Calculated properties

- amorphous In-Zn mixed oxide with a molar In-to-Zn ratio of 2:1, In atom (bonded to 6 O; 3.67 Å from the defect) at an O vacancy with one H 3.3 Å away (charge -1; as H on metal; the missing O was bonded to 3 In and 1 Zn; the metals nearest to the vacant site are In at 1.8 Å, In at 1.9 Å, In at 2.0 Å, In at 3.4 Å and In at 3.5 Å): DFT-r2SCAN (remark: not checked against measurements; a learned potential made the glass; metals trap two of the electrons, and in HSE06 such forms are almost never as stable as charge +1; without the cell's charged background, about 0.2 eV higher per unit of positive charge; with the core hole its sign may differ) initial-state In 1s core-level binding energy shift relative to the In average in the defect-free film 0.34 eV, initial-state ΔBE(In 1s) vs. the same atom without the defect -0.12 eV